Calculated properties

hybrid DFT (HSE06) gives a random alloy of ZnSnAs0.75P1.25 (space group I-42d) a calculated electronic band gap of 1.3 eV.